the reaction RhH(CO)4* → RhH(CO)3* + CO* on Rh(111) precovered with 7.9 CO per nm², 1.01 nm² cell | RPBE//rev-vdW-DF2 (remark: the saddle has no imaginary mode on a rigid slab; the top lies below the separated reactants or products) | E$_a$,app (from the gas-phase reactant) 0.00 eV | ΔΔE_TS (covered − clean, each vs. gas phase) 1.78 eV
Mo(CH$_2$CHCH$_2$)$_4$* → Mo(CH$_2$CHCH$_2$)$_3$(CH$_2$CHCH)* + H* on Mo(110) already carrying 9.1 × 10¹⁴ NH/cm², in-plane cell area 1.75 nm² | optB88-vdW//rev-vdW-DF2 (remark: the same calculation in rev-vdW-DF2 missed its lab check on clean surfaces' barriers; the layer has a lower arrangement that the search missed; the layer rearranges into a higher form than its reference, and a lower one may exist; a lower path may have been missed; any barrier to entering the layer is left out) | E$_a$,app (from the gas-phase reactant) -0.20 eV
reaction Al(CH3)2Cl* → Al(CH3)Cl* + CH3* on Al-terminated RuAl(100) precovered with 3.1 (Cp) per nm², in-plane cell area 1.61 nm² | r2SCAN+rVV10//rev-vdW-DF2 (remark: the same calculation in rev-vdW-DF2 missed its lab check on clean surfaces' barriers; the saddle has no imaginary mode on a rigid slab; any barrier to entering the layer is left out) | E$_a$,app (from the gas-phase reactant) 0.57 eV
AlI$_3$* dissociation to AlI$_2$* + I* on the Al/Sc termination of Al$_3$Sc(111), Cp-precovered at 3.0 nm⁻², in-plane cell area 2.03 nm² | optB88-vdW//rev-vdW-DF2 (remark: the same calculation in rev-vdW-DF2 missed its lab check on clean surfaces' barriers; may include a further rebuilding of the surface; any barrier to entering the layer is left out) | E$_a$,app (from the gas-phase reactant) -0.76 eV
Al(N(CH$_3$)$_2$)3* → Al(N(CH$_3$)$_2$)2* + N(CH$_3$)$_2$* on Al/Ni-terminated NiAl(110) with 3.7 PF$_3$ nm⁻² preadsorbed, in-plane cell area 1.64 nm² | optB88-vdW//rev-vdW-DF2 (remark: the same calculation in rev-vdW-DF2 missed its lab check on clean surfaces' barriers) | E$_a$,app (from the gas-phase reactant) -0.70 eV | ΔΔE_TS (covered − clean, each vs. gas phase) 1.28 eV
reaction AlH$_3$(N(CH$_3$)$_3$)* → AlH$_3$* + N(CH$_3$)$_3$* on Ir(111) precovered with 6.8 Cl per nm², in-plane cell area 1.03 nm² | r2SCAN+rVV10//rev-vdW-DF2 (remark: the same calculation in rev-vdW-DF2 missed its lab check on clean surfaces' barriers; only an estimate, as no saddle converged) | E$_a$,app (from the gas-phase reactant) -3.19 eV
bond scission in (CH₃)₂NNH₂* to give N(CH₃)₂* and NH₂* on Ru(0001) with a pre-existing CO adlayer of density 9.8 nm⁻², lateral cell area: 1.02 nm² | r2SCAN+rVV10//rev-vdW-DF2 (remark: the same calculation in rev-vdW-DF2 missed its lab check on clean surfaces' barriers; the layer rearranges into a higher form than its reference, and a lower one may exist; any barrier to entering the layer is left out) | E$_a$,app (from the gas-phase reactant) -0.60 eV
splitting of Co(CO)$_3$(NO)* into Co(CO)$_3$* and NO* on the silicon-terminated (111) face of CoSi$_2$ already carrying 8.1 adsorbed hydrogen atoms per square nanometer, in-plane cell area 1.12 nm² | rev-vdW-DF2 (remark: this method missed its lab check on clean surfaces' barriers; counts from the reactant's rearranged layer; the top may be too high, as its layer is in a higher form than the reactant's; any barrier to entering the layer is left out; DFT didn't follow the whole path) | E$_a$,app (from the gas-phase reactant) -0.07 eV
cleavage of SiH$_3$N(CH$_3$)$_2$* into SiH$_2$N(CH$_3$)$_2$* + H* on a tetragonal WSi$_2$(112) slab terminated by Si and pre-covered by 4.8 CH$_3$ per nm², in-plane cell area 1.24 nm² | RPBE//rev-vdW-DF2 (remark: the surface itself rearranges) | E$_a$,app (from the gas-phase reactant) 2.54 eV
splitting of SiH$_3$CH$_3$* into CH$_3$* and SiH$_3$* on the silicon-terminated (10$\bar{1}$2) face of TaSi$_2$ already carrying 15.7 adsorbed fluorine atoms per square nanometer, in-plane cell area 1.53 nm² | rev-vdW-DF2 (remark: this method missed its lab check on clean surfaces' barriers; the layer has a lower arrangement that the search missed; the barrier may be too high, as the path starts above the reactants' lowest state; the surface itself rearranges; counts from the reactant's rearranged layer; the top may be too high, as its layer is in a higher form than the reactant's; the search may have missed a lower arrangement of the layer; may include a further rebuilding of the surface) | E$_a$,app (from the gas-phase reactant) 1.32 eV
the reaction SiHCl3* → SiCl3* + H* on Si-terminated Mo3Si(110) precovered with 5.9 I per nm², 1.35 nm² cell | RPBE//rev-vdW-DF2 (remark: the barrier may be too high, as the path starts above the reactants' lowest state; the layer rearranges into a higher form than its reference, and a lower one may exist) | E$_a$,app (from the gas-phase reactant) 2.88 eV
reaction Ni(acac)2* → Ni(acac)* + acac* on Ni/Si-terminated NiSi(111) precovered with 3.9 CH3 per nm², 1.54 nm² cell, acac: acetylacetonate | r2SCAN+rVV10//rev-vdW-DF2 (remark: the same calculation in rev-vdW-DF2 missed its lab check on clean surfaces' barriers; the path may rise further; a lower path may have been missed; any barrier to entering the layer is left out; only an estimate, as no saddle converged; DFT didn't follow the whole path) | E$_a$,app (from the gas-phase reactant) -1.62 eV
scission of SiH$_3$CH$_3$* into CH$_3$* and SiH$_3$* on Si-terminated TiSi$_2$ (111) in the C54 structure, precovered with 10.3 Cl atoms per nm², in-plane cell area 1.36 nm² | RPBE//rev-vdW-DF2 (remark: the layer has a lower arrangement that the search missed; the barrier may be too high, as the path starts above the reactants' lowest state; the surface itself rearranges; counts from the reactant's rearranged layer; the top may be too high, as its layer is in a higher form than the reactant's; may include a further rebuilding of the surface) | E$_a$,app (from the gas-phase reactant) 4.22 eV